Calculated properties

1. lone Hf adatom at a step of Cu(100) whose edge runs along a close-packed row: RPBE (remark: the same calculation in r2SCAN+rVV10 missed its lab check on metal adatoms; the adatom is metastable, as it's lower once it enters or rearranges the surface) adsorption energy at the step's foot, from the free atom (negative if bound) -4.677 eV
2. lone Mo adatom at a step of Au(100) whose edge runs along a close-packed row: DFT-PBEsol (remark: the same calculation in r2SCAN+rVV10 missed its lab check on metal adatoms; the adatom is metastable, as it's lower once it enters or rearranges the surface) adsorption energy at the step's foot, from the free atom (negative if bound) -4.006 eV
3. adsorbed Mn monomer at a type-B step (triangular microfacet) on Hf(0001): r2SCAN+rVV10 (remark: this method missed its lab check on metal adatoms; functionals disagree on its spin; the slab's magnetism may be an artefact) adsorption energy at the step's foot, from the free atom (negative if bound) -3.629 eV